First-principles data

Si2ON2 (Cmc21) / r²SCAN, static, by perturbation theory / largest static nonlinear optical coefficient d for parallel polarisations: 0.97 pm/V / static Kurtz–Perry effective NLO coefficient d_KP: 0.69 pm/V
hexagonal Si₃B₃O₉N (P6̄c2) / r²SCAN, static, by perturbation theory / largest static nonlinear optical coefficient d for parallel polarisations: 0.99 pm/V / static Kurtz–Perry effective NLO coefficient d_KP: 0.68 pm/V